Calculated properties

Calculations on an O atom (bonded to 1 In and 2 Ga; 3.88 Å from the defect) at an O vacancy holding one H (charge +1; as H on metal; the missing O was bonded to 2 In and 1 Zn; nearest metals In at 1.7 Å, In at 2.4 Å, Ga at 3.1 Å, Zn at 3.3 Å and In at 3.6 Å) in low-density a-InGaZnO4 model with ρ = 4.75 g·cm⁻³ with DFT-r2SCAN (remark: such values missed their lab check; a learned potential made the glass) yield a ¹⁷O C_Q of 5.33 MHz and an electric field gradient asymmetry parameter of 0.53.